DFT results

[r²SCAN] LiAlVO₃ (space group #5): magnetization M = 0.00 μB/atom
[r²SCAN] Ti2Bi (space group I4/mmm), no spin: V/N = 20.4 Å^3/atom
[r²SCAN] NiTa₂S₆ (space group #12): V/N = 20.1 Å^3/atom
[r²SCAN+U+rVV10] VMoCl₄ (space group #13): magnetization M = 0.00 μB/atom
[r²SCAN] MnFeRh₂ (space group #225): mass density = 9.55 g/cm³, energy above the convex hull of competing phases = -6 meV per atom, cohesive energy = 5.06 eV/atom, total density of states (TDOS) at EF = 0.29 per eV per atom
[r²SCAN] MnSiN2 (space group Pna21): mass density = 4.31 g/cm³, cohesive energy = 5.41 eV/atom; vs experiment: density 4.22 g/cm³ (β-NaFeO2 type, directly measured, not X-ray)
[r²SCAN+rVV10] PbCl2-type BaBrCl (space group Pnma): formation enthalpy = -2.75 eV/atom
[r²SCANh] K₂NaGaH₆ (space group #225): formation enthalpy = -0.22 eV/atom
[r²SCAN+rVV10] K2TcBr6 (space group Fm-3m): mass density = 4.00 g/cm³, energy above the convex hull of competing phases = 6 meV per atom, cohesive energy = 3.20 eV/atom
[r²SCAN] UBN (space group Cmcm), no spin: mass density = 12.78 g/cm³, cohesive energy = 6.61 eV/atom, total density of states (TDOS) at EF = 0.963 per eV per atom; vs experiment: UBN (orthorhombic, Cmcm): density 12.39 g/cm³ (X-ray density from lattice parameters, X-ray diffraction)
[r²SCAN+rVV10] RbBi₂IF₆ (space group #164): magnetization M = 0.00 μB/atom
[r²SCAN] La2Cd2(CN2)5 (space group C2/m): magnetization M = 0.00 μB/atom
[HSEsol] InAl₂AsP₂ (space group #36): theoretical smallest direct gap = 2.40 eV, mass density = 3.77 g/cm³, energy above the convex hull of competing phases = 28 meV per atom
[r²SCAN] KRhO₃ (space group #221): magnetization M = 0.48 μB/atom
[r²SCAN+rVV10] CsC6(N3) (space group Cmcm): formation enthalpy = -0.06 eV/atom
[r²SCAN+rVV10] CrSCl (space group #147): theoretical smallest direct gap = 1.46 eV
[HSEsol] LiSiP (space group #63): magnetization M = 0.00 μB/atom
[PBE] K₂PtAs₂ (space group #65): mass density = 4.88 g/cm³, energy above the convex hull of competing phases = 56 meV per atom, cohesive energy = 3.10 eV/atom, total density of states (TDOS) at EF = 0.73 per eV per atom
[r²SCAN+rVV10] RbBeCl₃ (space group #12): magnetization M = 0.00 μB/atom
[r²SCAN+rVV10] KAgI₂ (space group #33): mass density = 4.52 g/cm³, energy above the convex hull of competing phases = 38 meV per atom, cohesive energy = 2.69 eV/atom
[GW (G0W0@r²SCAN)] SrLa₂Se₄ (space group #122): theoretical electronic band gap = 3.21 eV
[r²SCAN] V₃C₂ (space group #63): mass density = 6.06 g/cm³, energy above the convex hull of competing phases = 27 meV per atom, cohesive energy = 6.44 eV/atom, total density of states (TDOS) at EF = 0.45 per eV per atom
[r²SCAN] Li₄WO₅ (space group #2): mass density = 5.47 g/cm³, energy above the convex hull of competing phases = -48 meV per atom, cohesive energy = 5.24 eV/atom
[r²SCAN] Cd₂Fe₃O₈ (space group #5): formation enthalpy = -1.37 eV/atom